Simulation summary

surface step dmap* + H2O2* → Hdmap* + OOH* over the (111) facet of Cu, Hdmap: 1-dimethylamino-2-propanol, dmap: 1-dimethylamino-2-propoxide by harmonic transition-state theory on RPBE//rev-vdW-DF2 → log10 of the forward rate constant in s⁻¹ (200 °C, per site at unit coverages) 10.8, log10 of the forward rate constant in s⁻¹ (300 °C, per site at unit coverages) 11.0, log10 of the forward rate constant in s⁻¹ (400 °C, per site at unit coverages) 11.1, log10 of the backward rate constant in s⁻¹ (300 °C, per site at unit coverages) 12.2
alpha-aluminum(III) oxide [R-3c], Y_Al–La_Al, charge +1, spin 1/2, about C1 symmetry, nucleus: O with 2 Al at 1.88 to 1.95 Å, 1 O at 2.12 Å, 1 La at 2.20 Å and 1 Y at 2.26 Å, 2.12 Å from the atom with the most spin by HSE06 → isotropic ¹⁷O hyperfine coupling a -75.0 MHz, axial ¹⁷O hyperfine coupling b (A∥ = a + 2b) -70.1 MHz, quadrupole coupling eQVzz/h of ¹⁷O -6.70 MHz, field-gradient asymmetry η 0.57, net spin on the atom (in its Voronoi cell) 0.414 electrons, net s spin on the atom (in its PAW sphere) 0.012 electrons
(10-14)-oriented MgCl2 surface, reaction Mg(SCH3)* + Cl* + CH3SH(g) → Mg(SCH3)2* + HCl(g) at a top Mg atom (originally bonded to 5 Cl), surface area of 1.56 nm² per cell by r2SCAN+rVV10 (remark: not checked against measurements) → reaction energy of the ligand's uptake 0.69 eV
reaction of Si(OH)F2–OSiH3 (model compound for SiO2) with H3PO4 and the H3O⁺ ion that cleaves the Si–O linkage in water, 1 M pre-complexed etchant, +3 explicit H2O, associative route by r2SCAN-D4/SMD//B3LYP-D4 (remark: this method missed its lab check) → Gibbs energy of the reactant complex relative to the separated reactants (25 °C) 25.0 kJ/mol, Gibbs energy of the first transition state relative to the separated reactants (Si-O forms, 25 °C) 44.0 kJ/mol, Gibbs energy of the first intermediate relative to the separated reactants (adduct, 25 °C) 33.3 kJ/mol, Gibbs energy of the second transition state relative to the separated reactants (H transfer, 25 °C) 59.2 kJ/mol, Gibbs energy of the second intermediate relative to the separated reactants (adduct, 25 °C) 58.5 kJ/mol, Gibbs energy of the third transition state relative to the separated reactants (Si-O breaks, 25 °C) 63.3 kJ/mol
Si-O bond-breaking step in wet etching of SiO2 (modeled by the Si(OH)2F-OSiH3 cluster) by liquid water, +2 explicit H2O, pure H2O, associative by ωB97M-V/C-PCM//B3LYP-D4 (remark: this method missed its lab check; in ωB97M-V/SMD it lies below a neighboring minimum, so is no barrier from that side) → Gibbs energy of the second transition state relative to the separated reactants (H transfer, 25 °C) 63.2 kJ/mol, Gibbs energy of the third transition state relative to the separated reactants (H transfer, 25 °C) 61.1 kJ/mol
interstitial-type O defect near the boundary of non-crystalline Al2O3 on non-crystalline In3GaZn2O8, a-Al2O3, 2.2 Å from interface 1, neighbours 1 Al + 1 In + 1 O at q = +2, 2 Al + 1 In at q = -2 by TASK (remark: one site in one model; not converged with the cell's size; the same calculation in HSE06 missed its lab check) → transition level above valence band of amorphous In3GaZn2O8 (0/-1) 1.06 eV
c-boron nitride, point defect B_N, net magnetization 0 μB (q = +2), 1 μB (q = +1) by HSE06 + one-dimensional multiphonon theory (remark: the spin is unsure; such values missed their lab check badly, and real capture can be far faster) → direct multiphonon capture cross-section at 300 K (hole capture at charge +1) 2.7e-18 cm², direct multiphonon capture cross-section at 150 K (hole capture at charge +1) 3.1e-19 cm², direct multiphonon capture cross-section at 450 K (hole capture at charge +1) 7.3e-18 cm², direct multiphonon capture coefficient at 300 K (hole capture at charge +1) 3.1e-11 cm³/s, activation energy of the capture cross-section near 300 K (hole capture at charge +1) 0.07 eV
a-In–Ga–Zn–O with cation ratio In:Ga:Zn = 1:4:1, Ga atom (bonded to 4 O; 2.97 Å from the defect) at an O vacancy (charge +2; the missing O was bonded to 2 Ga and 1 Zn; nearest metals Zn at 2.0 Å, Ga at 2.4 Å, Ga at 3.0 Å, Zn at 3.5 Å and In at 3.6 Å) by LAK on r2SCAN geometries (remark: such values missed their lab check; a learned potential made the glass; the sign means little, as η is near 1) → quadrupole coupling C_Q of ⁷¹Ga 19.8 MHz
a-In–Ga–Zn–O with cation ratio In:Ga:Zn = 2:1:1, 10 O atoms (those within 4 Å of the defect) at an O vacancy holding one H (charge -1; as H on metal; the missing O was bonded to 1 In and 2 Ga; nearest metals Ga at 1.9 Å, Ga at 2.0 Å, In at 2.3 Å, In at 3.0 Å and Zn at 3.5 Å) by r2SCAN (remark: not checked against measurements; a learned potential made the glass; it may ionize in a larger cell; metals trap two of the electrons, and in HSE06 such forms are almost never as stable as charge +1; without the cell's charged background, about 0.2 eV higher per unit of positive charge) → mean initial-state O 1s binding-energy shift (relative to the same atoms without the defect) 0.05 eV
GeTe (germanium(II) telluride) [R3m], polar rhombohedral phase, resolved shear on (10-11) in [-12-10], other stresses zero by r2SCAN → distance between the Ge-Te neighbours that the load stretches most (at 5.2% shear strain) 2.861 Å, distance between the Ge-Te neighbours that the load stretches most (at 5.7% shear strain) 2.900 Å
Ca-Hf co-doped wurtzite Al0.67Sc0.33N with 4.17% Ca and 4.17% Hf on the cation sites, fully relaxed Al28Sc16Hf2Ca2N48 supercell, one special quasi-random structure by HSE06 → longitudinal sound speed along c at open circuit 8.11 km/s
ordered Hf0.5Zr0.5O2 [Pc], F_O–C_O, polar orthorhombic phase, Hf and Zr in alternate (001) planes, charge -2, spin 1/2, on the O site with 1 Hf and 2 Zr at a mean 2.11 Å and the O site with 2 Hf and 2 Zr at a mean 2.19 Å, about C1 symmetry, nucleus: Hf with 7 O at 2.03 to 2.26 Å, 3.38 Å from the atom with the most spin by HSE06 (remark: hardly checked against measurements for such a metal; the isotropic part lacks core polarization) → isotropic ¹⁷⁷Hf hyperfine coupling a 29.7 MHz, axial ¹⁷⁷Hf hyperfine coupling b (A∥ = a + 2b) -0.85 MHz